H-terminated Si(100)-(2×1) (one H per dimer atom) after addition of 0.8 HCl per nm², recoil ejection of H from the surface, kick along the outward normal to the H atom, which has 1 H-Si bond to the surface and lies 0.49 Å below the highest atom, 1.18 nm² cell at 0 K, one trajectory after a recoil of 3.693 eV; r2SCAN molecular dynamics; ΔE_pot(t = 2.14 fs) 1.10 eV; ΔE_pot(t = 4.95 fs) 2.48 eV; ΔE_pot(t = 9.2 fs) 3.11 eV; ΔE_pot(t = 15.28 fs) 3.37 eV
the reaction SiH2CH3* → SiHCH3* + H* on Si-terminated TaSi2(10-12); optB88-vdW//rev-vdW-DF2 (remark: the same calculation in rev-vdW-DF2 missed its lab check; further bonds break past the saddle); reaction barrier measured from the adsorbed reactant 0.08 eV
reaction Rh(acac)(cod)* → Rh(acac)* + cod* on Rh(111) precovered with 2.5 CH3 per nm², 1.57 nm² cell, acac: acetylacetonate, cod: 1,5-cyclooctadiene; optB88-vdW//rev-vdW-DF2 (remark: the same calculation in rev-vdW-DF2 missed its lab check on clean surfaces' barriers; the search may have missed a lower arrangement of the layer; DFT didn't follow the whole path); transition-state energy referenced to the vapour-phase reactant -1.55 eV
Ge-I, platinum substitutional; DD-RSH-CAM; Pt–Ge nearest-neighbour bond length for charge 0 2.37 Å; Pt off-site displacement, q = 0 0.20 Å; Pt–Ge nearest-neighbour bond length for charge -1 2.36 Å; Pt off-site displacement, q = -1 0.16 Å
O vacancy with added H and OH near the interface of amorphous SiO2 on amorphous InGaZnO4 (model 2), 5.7 Å into the amorphous SiO2 from interface 1; HSE06 (remark: one site in one model); net spin magnetic moment in charge state 0 0.00 Bohr magnetons
monoclinic ZrO2 (space group P21/c), Te on O's site, on the O site with 4 Zr neighbours at a mean 2.21 Å, net spin 0 μB at charge +6 and 1 μB at charge +5; HSE06 (remark: it has rearranged away from the named sites; one charge is never the lowest (negative U); an unsure charge correction; the host also self-traps holes; such energies were too low in their lab check); Franck-Condon photoionization energy for hole release from charge +6 3.65 eV
an isolated pair of neutral Mg and Hf atoms, lowest electronic state found, head-on collision, by centre-of-mass energy; scalar-relativistic MP2 (remark: not checked against measurements); distance of closest approach at 300 eV 0.753 Å; distance of closest approach at 1000 eV 0.535 Å; distance of closest approach at 3000 eV 0.3691 Å
InGaZnO₄ (amorphous, low density, 4.75 g/cm³), O atom (bonded to 1 Ga and 2 Zn; 2.66 Å from the defect) at interstitial H (charge -1; as a hydroxyl; nearest metals Zn at 2.6 Å, In at 2.7 Å, Ga at 2.7 Å, Zn at 2.8 Å and Ga at 2.9 Å); r²SCAN (remark: such values missed their lab check; a learned potential made the glass; metals trap two of the electrons, and in HSE06 such forms are almost never as stable as charge +1; includes a lasting rearrangement of the glass; the sign means little, as η is near 1); C_Q (e²qQ/h) of ¹⁷O -3.98 MHz; electric-field-gradient (EFG) asymmetry η 0.96